DFT results

| crystal | space group | functional | computed band gap Eg [eV] |
|---|---|---|---|
| ε1-Cu3Ge | Pmmn | DFT-LDA | 0.0 |